| crystal | case | functional | shortest Sb-Sb distance in the cluster [Å] | shortest bond length to surface Ge [Å] | Σq_Bader over the cluster atoms [e] | sum of the Hirshfeld spin moments of the cluster atoms [Bohr magnetons] | energy to detach the cluster from the support with its shape held frozen (positive if bound) [eV] |
|---|---|---|---|---|---|---|---|
| Sb_4 on clean Ge(100)-p(2×2) with buckled dimers | minimum-energy surface-parallel geometry | r2SCAN+rVV10 | 2.89 | 2.67 | 0.12 | 0.0 | 5.85 |